We ran HISS on an indium dangling bond with two As neighbours and one O neighbour plus an added F atom, near an Al₂O₃/InAs(001) (In-terminated) interface (0.5 Å into the InAs from interface 2, the lower cation-terminated (001) face of InAs against Al2O3) (remark: one site in one model; a nearby site is lower; a lower state of another sort isn't counted; the site was built around H, so may be tight; a lower structure may be missing; the passivant also bonds to other atoms; includes a wider rearrangement of the stack; not checked against measurements) and found that its energy of reaction for passivation, with the atomic chemical potential fixed by F₂ molecules and E_F at the centre of the InAs band gap (negative if energy is released) is -3.56 eV and its energy of passivation by HF with release of 1/2 H₂ (exothermic if negative), Fermi level at mid-gap of InAs is -0.52 eV.
We ran DFT (r2SCAN) on a Si dangling bond (backed by two Si and one O) with added F near the interface of SiO2 on Si0.75Ge0.25(001) strained to Si (0.8 Å into the Si0.75Ge0.25 from interface 2) (remark: one site in one model; the site was built around H, so may be tight; a lower structure may be missing; not checked against measurements) and found that its energy of reaction for passivation, with the atomic chemical potential fixed by F₂ molecules and E_F at the centre of the Si₀.₇₅Ge₀.₂₅ band gap (negative if energy is released) is -4.98 eV and its energy of passivation by HF with release of 1/2 H₂ (exothermic if negative), Fermi level at mid-gap of Si₀.₇₅Ge₀.₂₅ is -2.16 eV.
We ran HISS on an O vacancy with added F near the interface of SiO₂ on the polar faces of Al₀.₂₅Ga₀.₇₅N (1.0 Å into the amorphous SiO2 from interface 1, the metal face, (0001), of Al0.25Ga0.75N against SiO2) (remark: one site in one model; includes a wider rearrangement of the stack; not checked against measurements) and found that its energy of reaction for passivation, with the atomic chemical potential fixed by F₂ molecules and E_F at the centre of the Al₀.₂₅Ga₀.₇₅N band gap (negative if energy is released) is -5.98 eV and its energy of passivation by HF with release of 1/2 H₂ (exothermic if negative), Fermi level at mid-gap of Al₀.₂₅Ga₀.₇₅N is -2.93 eV.
When substitutional Sn on an Ga site with added F near the amorphous HfO₂/amorphous InGaZnO₄ interface (1.1 Å into the amorphous InGaZnO4 from interface 1) is calculated with DFT (r2SCAN) (remark: one site in one model; a lower state of another sort isn't counted; includes a wider rearrangement of the stack; not checked against measurements), the reaction energy of passivation with F₂ as the atomic reservoir, E_F at midgap of amorphous InGaZnO₄ (negative if exothermic) is -2.04 eV and the ΔE of the reaction defect + HF → passivated defect + 1/2 H₂ at E_F = midgap of amorphous InGaZnO₄ (ΔE < 0 exothermic) is 0.78 eV.